Simulation summary

[r2SCAN+rVV10] monoclinic Mg2ZrI6 (P21/m): heat of formation = -1.15 eV/atom
[PBE] tetragonal Mn2RuP2 (P42/nmc): heat of formation = -0.47 eV/atom
[r2SCAN] tetragonal Nb2Co3Sn2 (P-4m2): heat of formation = -0.14 eV/atom
[PBE] CuPdAsS2 (Cmc21): heat of formation = -0.31 eV/atom
[PBE] Rb2Ni3Te4 (Fmmm): heat of formation = -0.45 eV/atom
[r2SCAN] Li9BN4 (C2/m): heat of formation = -0.60 eV/atom
[HSEsol] orthorhombic Cs2HgPt2Se4 (Fmmm): heat of formation = -0.74 eV/atom
[HSEsol] CsRbAgIBr2 (Pnma): heat of formation = -1.40 eV/atom